First-principles data

| Formula | Space group | System | Method | Remark | Total energy with respect to the I4mm configuration with 50% unlike-atom pairs [meV per atom] |
|---|---|---|---|---|---|
| tetragonal V5W3Pd4 | I4mm | ordered I4mm structure with 33% unlike-atom pairs | optB88-vdW | doubtful: it includes the strain energy of another functional's geometry | -27.86 |